formula	symmetry	case	theory	result
AgCuVO4	I-4	T = 300 K	r²SCAN	lattice thermal conductivity along the a axis 2.4 W/(m K); κ_L along b 2.4 W/(m K); κ_ph ∥ c 0.85 W/(m K)
AlSe	P63/mmc	T = 600 K	r2SCAN+rVV10	lattice contribution to the thermal conductivity 11 W/(m K); isotopically pure lattice thermal conductivity 11 W/(m K); lattice thermal conductivity κ_L for 100 nm grains 6.8 W/(m K); lattice thermal diffusivity (D_lat) 6.7 mm²/s; C_V per unit volume 1.61 MJ/(m³ K); heat-capacity-weighted anharmonic linewidth-to-frequency ratio in percent 1.5
ordered Sn0.5Ge0.5Se2	P-42c	T = 600 K	r2SCAN+rVV10	lattice contribution to the thermal conductivity 0.82 W/(m K); isotopically pure lattice thermal conductivity 0.83 W/(m K); lattice thermal conductivity κ_L for 100 nm grains 0.72 W/(m K); lattice thermal diffusivity (D_lat) 0.57 mm²/s; C_V per unit volume 1.43 MJ/(m³ K); heat-capacity-weighted anharmonic linewidth-to-frequency ratio in percent 3.4
MnSiO3	P21/c	at 600 K	r2SCAN+U	lattice thermal conductivity along the a axis 2.1 W/(m K); κ_L along b 1.7 W/(m K); κ_ph ∥ c 3.5 W/(m K)
ordered GaSb0.125As0.875	F-43m	T = 300 K	r²SCAN	lattice contribution to the thermal conductivity 28 W/(m K); isotopically pure lattice thermal conductivity 28 W/(m K); lattice thermal conductivity κ_L for 100 nm grains 11 W/(m K); lattice thermal diffusivity (D_lat) 17 mm²/s; C_V per unit volume 1.65 MJ/(m³ K); heat-capacity-weighted anharmonic linewidth-to-frequency ratio in percent 0.50
Sr2ZnAs2	Cmc21	at 600 K	r2SCAN+rVV10	lattice thermal conductivity along the a axis 1.2 W/(m K); κ_L along b 0.56 W/(m K); κ_ph ∥ c 0.84 W/(m K)
Ba2LaFeO6	Fm-3m	T = 600 K	r2SCAN+U	lattice contribution to the thermal conductivity 1.8 W/(m K); isotopically pure lattice thermal conductivity 1.8 W/(m K); lattice thermal conductivity κ_L for 100 nm grains 1.7 W/(m K); lattice thermal diffusivity (D_lat) 0.68 mm²/s; C_V per unit volume 2.66 MJ/(m³ K); heat-capacity-weighted anharmonic linewidth-to-frequency ratio in percent 6.3
Sr2YMnS5	Cmc21	at 300 K	r²SCAN	lattice thermal conductivity along the a axis 2.6 W/(m K); κ_L along b 0.71 W/(m K); κ_ph ∥ c 0.96 W/(m K)
MgFe2SnO6	R3	at 600 K	r2SCAN+U	lattice thermal conductivity along the a axis 4.8 W/(m K); κ_L along b 4.8 W/(m K); κ_ph ∥ c 4.9 W/(m K)
InGaSeS2	Cmc21	T = 600 K	r2SCAN+rVV10	lattice thermal conductivity along the a axis 3.2 W/(m K); κ_L along b 0.60 W/(m K); κ_ph ∥ c 2.8 W/(m K)
CaSeO3	Pnma	at 600 K	r²SCAN	lattice thermal conductivity along the a axis 2.4 W/(m K); κ_L along b 2.8 W/(m K); κ_ph ∥ c 2.6 W/(m K)
InCrO3	Pnma	T = 600 K	r2SCAN+U	lattice contribution to the thermal conductivity 2.2 W/(m K); isotopically pure lattice thermal conductivity 2.2 W/(m K); lattice thermal conductivity κ_L for 100 nm grains 1.9 W/(m K); lattice thermal diffusivity (D_lat) 0.61 mm²/s; C_V per unit volume 3.65 MJ/(m³ K); heat-capacity-weighted anharmonic linewidth-to-frequency ratio in percent 7.2